Q: What does LDA give for K2Pb2Ge2O7 (P-3) (remark: doubtful: it includes the strain energy of another functional's geometry)?
A: The formation energy is -1.8 eV/atom.

Task: estimate the r²SCAN result for Cd2Al8Sb2AsP5Se2 (Pm).
Answer: formation energy -0.6 eV/atom

Q: What does BEEF-vdW give for MgO (P63mc)?
A: The formation energy is -2.7 eV/atom.
In the lab, MgO (Fm-3m) shows a formation enthalpy of -601.6 kJ/mol (298 K, microcrystal).

Task: estimate the r²SCAN result for Sn2SbTe3Se (C2).
Answer: formation energy -0.2 eV/atom

Task: estimate the GGA-PBEsol result for Cu3NiV4O14 (P1) (remark: doubtful: the cell isn't fully relaxed).
Answer: formation energy -1.7 eV/atom

Q: What does LDA give for Ag5Cu (Amm2) (remark: doubtful: it includes the strain energy of another functional's geometry)?
A: The formation energy is 0.1 eV/atom.

Task: estimate the LDA result for a two-dimensional structure of YInSe3 (P3m1) (1-layer) (remark: doubtful: it includes the strain energy of another functional's geometry).
Answer: formation energy -1.1 eV/atom

Q: What does MS-PBEl give for YPt2Al (R-3m) (remark: doubtful: it includes the strain energy of another functional's geometry)?
A: The formation energy is -1.2 eV/atom.

Q: What does LDA give for BaCu2InS4 (I-42m) (remark: doubtful: it includes the strain energy of another functional's geometry)?
A: The formation energy is -0.9 eV/atom.

Q: What does r²SCAN give for HfZrRuRh (F-43m)?
A: The formation energy is -0.8 eV/atom.

Q: What does N12 give for Ca2ZnNAs (P21/m) (remark: doubtful: it includes the strain energy of another functional's geometry)?
A: The formation energy is -0.7 eV/atom.

Q: What does SCAN+rVV10 give for In3GaAl2As5P (Cm) (remark: doubtful: it includes the strain energy of another functional's geometry)?
A: The formation energy is -0.4 eV/atom.